Calculated properties

We ran r2SCAN on r2SCAN+rVV10 geometries on a free-standing (-111) film of 6 cation layers cut from monoclinic (P21/c) ZrO2 (bare, doped with 2 In for Zr and 1 O vacancy per 44 Å² cell, dopants in the second cation layer) (remark: not checked against measurements; includes a move of the O vacancy to the surface) and found that its E<sub>sol</sub> per In (bixbyite In<sub>2</sub>O<sub>3</sub> → monoclinic ZrO<sub>2</sub>) is 0.727 eV per In and its change in E<sub>vac</sub>(dopant side) − E<sub>vac</sub>(far side) due to doping is -0.72 eV.